Calculated properties

Calculations on HfMnNi6 in P4/mmm with r2SCAN yield a modulus of the Mn atomic spin moment with SO coupling of 3.70 μB and a net spin magnetisation including spin-orbit coupling of 5.75 μB per formula unit.
Calculations on C4H12N12Na2O6 in C2/m with r2SCAN+rVV10 yield an electron effective mass for density of states calculations of 24 mₑ, an effective density of states in the conduction band at 300 K of 2.9e+21 per cm³, a ΔE to next CB of 0.70 eV, a hole effective mass of 26 mₑ, a hole DOS mass mdh of 11 mₑ and a hole effective density of states (Nv) at 300 K of 9.3e+20 per cm³.
With r2SCAN+rVV10, we obtain for Sb3O6TeCl in Cm a cell volume per atom of 22.4 Å^3/atom.
With r2SCAN, we obtain for Co2SiP in P21/c a calculated bandgap energy of 0.00 eV.
With r2SCAN, we obtain for LiPmGeO4 in Pbcn (remark: 4f levels left out) a convex hull distance ΔE_hull of 0.0 meV/atom and a ρ_calc of 5.91 g/cm3.
Calculations on Cs3Tm3PuS8 in R-3m with r2SCAN+rVV10 shifted to the HSE06 gap yield an index of refraction at 589 nm for light polarized perpendicular to the c-axis of 2.50 and an index of refraction for c-polarized light (589 nm) of 2.14.
With r2SCAN+rVV10, we obtain for SbOF3 in P-1 a mean Bader basin volume V_Bader of Sb of 8.8 Å^3, a mean Bader basin volume V_Bader of O of 15.4 Å^3 and a mean Bader basin volume V_Bader of F of 15.0 Å^3.
Calculations on alpha-quartz BeF2 in P3121 with r2SCAN yield a B/G ratio of 0.95, a longitudinal elastic wave velocity (vl) of 4.92 km s⁻¹, a transverse sound velocity of 3.25 km s⁻¹, a mean sound velocity vm of 3.56 km s⁻¹, a Debye temperature θD of 479 K and a theoretical minimum κL of 1.3 W/mK. Measurements on BeF2 (amorphous) find a Debye temperature of 390 K (low-temperature limit).
Calculations on C11H8O3 in P-1 with r2SCAN+rVV10 yield a hole effective mass mh* at 9° to the [10−1] axis of 20 mₑ and an effective hole mass along a direction tilted 30° from the normal to the b–c plane of 36 mₑ.
With r2SCAN, we obtain for La2ScPt3Sn4 in P-4m2 an electron occupation of the 5d subshell per lanthanum atom of 2.0, a normalized first moment of the occupied La 5d projected density of states about EF of -2.36 eV, an electron occupation of the 4f subshell per lanthanum atom of 0.2, a normalized first moment of the occupied La 4f projected density of states about EF of -1.57 eV, an electron occupation of the 3d subshell per scandium atom of 1.8 and a normalized first moment of the occupied Sc 3d projected density of states about EF of -1.72 eV.
Calculations on Ir2AgB2 in I4/mmm with r2SCAN yield an EFG Vzz (Ag) of 4.29 ×10²¹ V/m², a ηQ(Ag) of 0.00, an EFG Vzz (B) of -1.44 ×10²¹ V/m², a ηQ(B) of 0.00, a B NQCC (absolute value) of 1.41 MHz and a highest B NQR frequency of 0.705 MHz.
With HSE06, we obtain for C12H10N2 in Pc a calculated bandgap energy of 3.16 eV.
With r2SCAN, we obtain for Y2NiIrB2N2 in P-4m2 a Drude plasma energy ħΩ_p of 4.35 eV, a Fermi-surface rms average of vF of 5.18 ×10⁵ m/s, a ρ0λ product of 14.5 ×10⁻¹⁶ Ω m², a minimum plasma energy ħω_p of 4.08 eV, a highest plasma frequency ωp in any direction of 4.83 eV and a ρλ product along the best axis of 13.2 ×10⁻¹⁶ Ω m².
Calculations on BaPa4O10 in R-3m with r2SCAN yield a cell volume per atom of 14.3 Å^3/atom.
With r2SCAN, we obtain for ScNi6Ge4 in P-6m2 an interband ε2 averaged over 800–2500 nm of 35.
With r2SCAN with spin–orbit coupling, we obtain for ScAlCl6 in C2 a valence-band spin splitting of 0.00 meV and a spin-splitting energy ΔE (CB) of 7 meV.
With r2SCAN, we obtain for WMn3B4 in Pm a Drude plasma energy ħΩ_p of 2.72 eV, a Fermi-surface rms average of vF of 3.36 ×10⁵ m/s, a ρ0λ product of 23.7 ×10⁻¹⁶ Ω m², a minimum plasma energy ħω_p of 2.59 eV, a highest plasma frequency ωp in any direction of 2.89 eV and a ρλ product along the best axis of 20.7 ×10⁻¹⁶ Ω m².
Calculations on ScIn(BO3)2 in R-3 with r2SCAN yield a slope of Eg versus pressure of 55.5 meV/GPa, a calculated bandgap volume deformation potential αV of -9.34 eV and a bulk modulus of elasticity of 168 GPa.
With r2SCAN, we obtain for Ba3AuGa in Fmmm a R at λ = 450 nm of 45 %, a R at λ = 550 nm of 49 %, a R at λ = 633 nm of 48 % and a R at λ = 650 nm of 48 %.
With HSE06, we obtain for FrCoTiOF5 in Imma a calculated bandgap energy of 3.62 eV.
Calculations on Mg2Pd4AuBi in R-3m with r2SCAN yield an electron occupation of the 4d subshell per palladium atom of 9.5, a normalized first moment of the occupied Pd 4d projected density of states about EF of -2.86 eV, an electron occupation of the 5d subshell per gold atom of 9.8, a normalized first moment of the occupied Au 5d projected density of states about EF of -4.35 eV, an electron occupation of the 6s subshell per bismuth atom of 1.7 and a normalized first moment of the occupied Bi 6s projected density of states about EF of -11.45 eV.
With r2SCAN+rVV10, we obtain for Ag2MgP2S6 in C2/c a formation enthalpy of -0.57 eV per atom.
Calculations on SrMgBiI in R-3m with r2SCAN+rVV10 shifted to the HSE06 gap yield a long-wavelength refractive index of 2.62, an electronic dielectric constant of 6.89, an index of refraction n for 589 nm light of 3.14, a Δn(λ → ∞) of 0.081, a birefringence at a wavelength of 589 nm of 0.359 and a direct absorption edge (α = 1 μm⁻¹) of 2.03 eV.
Calculations on BaCu2BS4 in I-42m with r2SCAN yield a formation enthalpy of -0.87 eV per atom.
With r2SCAN with spin–orbit coupling, we obtain for K2CaCeF8 in I-4m2 a valence-band spin splitting of 0.00 meV and a spin-splitting energy ΔE (CB) of 1 meV.
With r2SCAN, we obtain for Ag4ZnIn2 in C2/m a R at λ = 450 nm of 75 %, a R at λ = 550 nm of 75 %, a R at λ = 633 nm of 77 % and a R at λ = 650 nm of 78 %.
With r2SCAN, we obtain for La10RuAl3 in P63/mmc a total magnetic moment per atom of 0.12 Bohr magnetons per atom.
With r2SCAN+rVV10, we obtain for selenium monosulfide in P1 a B/G ratio of 1.96, a longitudinal elastic wave velocity (vl) of 2.95 km s⁻¹, a transverse sound velocity of 1.62 km s⁻¹, a mean sound velocity vm of 1.81 km s⁻¹, a Debye temperature θD of 183 K and a theoretical minimum κL of 0.40 W/mK.
Calculations on PaRh2Pt in P4/mmm with r2SCAN yield an electron occupation of the 6d subshell per protactinium atom of 3.2, a normalized first moment of the occupied Pa 6d projected density of states about EF of -3.64 eV, an electron occupation of the 5f subshell per protactinium atom of 1.7, a normalized first moment of the occupied Pa 5f projected density of states about EF of -2.34 eV, an electron occupation of the 4d subshell per rhodium atom of 8.2 and a normalized first moment of the occupied Rh 4d projected density of states about EF of -2.65 eV.
Calculations on LaMnNi2 in R-3m with r2SCAN with spin–orbit coupling yield an anisotropy constant K of 0.88 MJ/m³ and a magnetocrystalline anisotropy (MCA) of 0.41 meV per magnetic atom.
Calculations on Sc2Zr3Fe2 in C2/m with r2SCAN yield an incompressibility of 86 GPa.
With r2SCAN, we obtain for Sc2RhSi2 in C2/m a C44 of 80.8 GPa, a C55 of 75.4 GPa, a C66 of 91.2 GPa, a C15 of 0.6 GPa, a C25 of 5.5 GPa and a C35 of 10.1 GPa.